First-principles data

## monoclinic Ag2In2Bi in Cm, #8
PBEsol results
density: 9.680 g/cm³
mean distance to the nearest neighbour: 2.980 Å
lattice constant b: 4.576 Å
lattice constant c: 6.844 Å
β of the conventional cell: 133.5 °
mean distance from the Bi site to its 12 nearest neighbours: 3.201 Å

## trigonal SnMoSe4 in P3m1, #156, on the lattice of SnMoS4
LDA results
remark: doubtful
density of states within about 0.2 eV of the Fermi level: 0.230 states/eV per atom

## trigonal Pb3CGe2 in P3m1, #156
PBE results
density of states within about 0.2 eV of the Fermi level: 0.278 states/eV per atom
shear modulus (Hill average): 18.01 GPa
Young's modulus (Hill average): 47.22 GPa
elastic constant C11: 64.45 GPa
elastic constant C12: 30.83 GPa
elastic constant C13: 26.07 GPa

## monoclinic Sr2PtTeO6 in C2/m, #12
PBEsol results
lowest optical phonon at the zone centre (negative if imaginary): 49.26 cm⁻¹
mean electronic relative permittivity: 3.909
long-wavelength refractive index (mean over directions): 1.977

## hexagonal KI in P63/mmc, #194, at 3 GPa
PBE results
lattice constant a: 4.636 Å
lattice constant c: 8.316 Å
density: 3.561 g/cm³
mean distance to the nearest neighbour: 3.389 Å
shortest distance from I to its first shell of neighbours: 3.389 Å
longest distance from I to its first shell of neighbours: 3.389 Å
observed: KI (Fm-3m) at ambient pressure: density = 3.12 g/cm³ (293 to 298 K)

## Na2Ga2SSe3 in P3m1
PBE+D3(BJ) results
density: 3.731 g/cm³
mean distance to the nearest neighbour: 2.650 Å
lattice constant a: 3.778 Å
lattice constant c: 16.36 Å
mean distance from the Na site to its 4 nearest neighbours: 2.852 Å

## Pd2BiSb in P-6m2
LAK results
computed band gap: 0.00 eV

## rhombohedral IrNi3GeSi3 in R3, #146, at 4.5 GPa
PBEsol results
density of states within about 0.2 eV of the Fermi level: 0.307 states/eV per atom